Simulation summary

| crystal | symmetry | case | method | remark | result |
|---|---|---|---|---|---|
| TiN(100) (clean surface) | - | reaction CHO2* → CHO* + O* at a full inhibitor layer of HCOOH (bound by HCOOH → CHO2* + ½ H2; 5.6 per nm²), 1.78 nm² cell | transition-state theory on r2SCAN+rVV10 | this method missed its lab check on layers' densities and losses; the product can fall back, so it assumes a further step that takes 1 s; the products may lie far above their lowest places; with estimated vibrations | log10 of the net rate per site in s⁻¹, ignoring competing reactions (150 °C) -26.3; log10 of the net rate per site in s⁻¹, ignoring competing reactions (250 °C) -21.4; log10 of the net rate per site in s⁻¹, ignoring competing reactions (350 °C) -18.0; log10 of the net rate per site in s⁻¹, ignoring competing reactions (450 °C) -15.6 |
| amorphous SiO2 surface with an OH density of 4.1 nm⁻² | - | reaction O-[C4H12NSi]* + Ru(EtCp)(NC4H4) → O-Ru(NC4H4)* + [C4H12NSi]EtCp (Ru(EtCp)(NC4H4) = (ethylcyclopentadienyl)(pyrrolyl)ruthenium) at a full inhibitor layer of bis(dimethylamino)dimethylsilane (bound by SiMe2(NMe2)2 + H* → SiC4H12N* + C2H7N; 2.1 per nm²), 1.45 nm² cell, gas at 10 Pa | transition-state theory on optB88-vdW//r2SCAN+rVV10 | not checked against measurements; a higher saddle may lie on the way; from a constrained structure, not a true saddle; one patch of a glass that a learned potential made; the slab has a lower form; with estimated vibrations | log10 of the net rate per site in s⁻¹, ignoring competing reactions (150 °C) -36.9; log10 of the net rate per site in s⁻¹, ignoring competing reactions (250 °C) -29.1; log10 of the net rate per site in s⁻¹, ignoring competing reactions (350 °C) -24.3 |
| adsorbate-free Ir(111) | - | C atom (bonded to H, 2 C and Hf; one of 5 alike) of intact adsorbed HfCp(NMe2)3, coverage 0.98 per nm² | r2SCAN+rVV10 | - | bond length C-H 1.08 Å; shortest bond length C-C 1.40 Å; longest bond length C-C 1.42 Å; bond length C-Hf 2.63 Å; height above the adsorbate-free surface's top heavy atom 5.1 Å |
| H atom transfer from adsorbed CH3 to the Si-terminated TaSi2(10-12) surface, leaving CH2* | - | - | optB88-vdW//rev-vdW-DF2 | the same calculation in rev-vdW-DF2 missed its lab check | activation barrier from the adsorbed reactant 0.77 eV |
| heavily selenium-doped InP (F-43m, 1.2×10²¹ dopant atoms/cm³ on 6.25% of the phosphorus sites) | - | periodic array of neutral dopants, at the undoped r2SCAN+rVV10 lattice, no spin-orbit coupling | r2SCAN | not checked against measurements | band velocity relative to the undoped band's (corrected for the array's band folding, at the Fermi surface) 1; spectral weight kept by the unfolded band (at the Fermi surface) 88 %; share of the band on Se (at the Fermi surface) 4.2 %; share of the band on the replaced atom before doping (at the Fermi surface) 2.6 % |
| GaN(0001), with OH on three in four of the top Ga atoms and H2O on the rest, after replacing 5.7 OH per nm² by Br | - | reaction OH(surface) + 1/2 Br2(g) → Br(surface) + 1/2 O2(g) + 1/2 H2(g), 1.05 nm² cell | RPBE//r2SCAN+rVV10 | not checked against measurements; a rebuilt layer, which a real surface needn't reach; the polar slab has an unscreened field; the starting surface has a lower form | mean reaction energy (from zero up to this coverage) 1.49 eV |
| low-density a-InGaZnO4 (ρ = 5.24 g/cm³) | - | O atom (bonded to 3 In and 1 Zn; 3.33 Å from the defect) at an O vacancy (charge 0; the missing O was bonded to 2 In and 1 Ga; nearest metals In at 2.4 Å, In at 2.5 Å, Ga at 3.1 Å, Ga at 3.4 Å and In at 3.5 Å) | r2SCAN | such values missed their lab check; a learned potential made the glass | quadrupole coupling C_Q of ¹⁷O 2.90 MHz; field-gradient asymmetry η 0.83 |
| neutral Na atom interacting with a neutral Rb atom in vacuum | - | lowest electronic state found, head-on collision, by centre-of-mass energy | scalar-relativistic r2SCAN | not checked against measurements | distance of closest approach (at 1 eV) 2.322 Å; distance of closest approach (at 3 eV) 1.971 Å; distance of closest approach (at 10 eV) 1.606 Å; distance of closest approach (at 30 eV) 1.288 Å; distance of closest approach (at 100 eV) 0.942 Å; distance of closest approach (at 300 eV) 0.698 Å |
| elementary step 1,3-cyclohexadiene* → cyclo[CH2CHCHCHCHCH]* + H* over Co(0001) | - | chd: 1,3-cyclohexadiene | r2SCAN+rVV10//rev-vdW-DF2 | not checked against measurements | reaction energy (each species adsorbed separately) -0.55 eV |
| decomposition of surface-bound Zn(C2H5)F to surface-bound Zn(C2H5) and fluorine adatom on Rh(111) | - | - | rev-vdW-DF2 | this method puts whole depositions too far uphill | reaction energy (each species adsorbed separately) 0.15 eV |
| substrate-free ZrO2 film with a thickness of 8 cation layers, cut parallel to the (110) plane of the polar Pca21 crystal | - | polar axis c, at -3% biaxial strain, bare | r2SCAN+rVV10 | not checked against measurements; it may have no barrier to the lower form; only metastable | spacing between cation layers 7 and 8 (counted from the face with the higher vacuum level) 1.443 Å |
| P63/mmc Al3Ir(11-20) with a flat, clean surface | - | primitive surface cell | PBEsol + Boltzmann transport | the same calculation in r2SCAN missed its lab check on pure metals | diffuseness 1 - p of electron scattering (share of drift momentum lost, 0 if specular) 0.325; added resistivity times thickness per surface of a thick film (averaged over current directions) 13.29 μΩ cm nm; added resistivity times thickness per surface of a thick film (current along [1-100]) 25.62 μΩ cm nm; added resistivity times thickness per surface of a thick film (current along [0001]) 1.10 μΩ cm nm; diffuseness 1 - p of electron scattering (share of drift momentum lost, 0 if specular) (before relaxation) 0.488; added resistivity times thickness per surface of a thick film (if it were fully diffuse) 40.90 μΩ cm nm |
| gaseous SiF4(NHMe2)⁻ | - | doublet, in loosely held pieces, anion of: (dimethylamine)tetrafluorosilicon | ωB97X-D3(BJ) | the ion is at best metastable | shortest Si-F distance 1.637 Å; Si-N distance 3.985 Å |
| MgF2(110) | - | reaction Mg(acac)2* → Mg vacancy + Mg(acac)2(g) at a top Mg atom (originally bonded to 5 F), 1.58 nm² cell | ωB97M-V//r2SCAN+rVV10 | not checked against measurements; a state may be metastable | desorption energy of the etch product 4.68 eV |
| Sb-doped Cu(100) (one substitutional Sb in the topmost layer) | - | - | r2SCAN+rVV10 on rescaled rev-vdW-DF2 geometries | the same calculation in rev-vdW-DF2 missed its lab check on pure metals | substitution energy (Sb taken from gaseous SbH3 minus 3/2 H2, Cu returned to solid Cu) -2.61 eV; segregation energy (from the like site 5.4 Å deep, negative if this site is favored) -1.88 eV |
| RuAl | Pm-3m, #221 | cleavage on the (111) plane, cut between atomic planes 0.86 Å apart, with Ru outermost on one side and Al on the other | r2SCAN | r2SCAN probably overstates the clean faces' magnetism | traction (at a rigid opening of 0.15 Å) 18.5 GPa; traction (at a rigid opening of 0.3 Å) 29.0 GPa; traction (at a rigid opening of 0.45 Å) 34.3 GPa; traction (at a rigid opening of 0.6 Å) 36.3 GPa; traction (at a rigid opening of 0.64 Å) 36.4 GPa; traction (at a rigid opening of 0.8 Å) 35.4 GPa |